{"formula": "iridium indium bismuth oxide (IrIn2BiO8)", "sg": "Cmmm", "xc": "MACE-MPA-0 (machine-learned potential)", "remark": "not the ground state", "frequency of the lowest Γ-point optical mode (negative values denote imaginary frequencies) [cm^-1]": 84.33}
{"formula": "strontium hafnium lead oxide (Sr2HfPbO6)", "sg": "P2_1/c", "xc": "SevenNet-0+D3(BJ) (machine-learned potential)", "frequency of the lowest Γ-point optical mode (negative values denote imaginary frequencies) [cm^-1]": 72.81}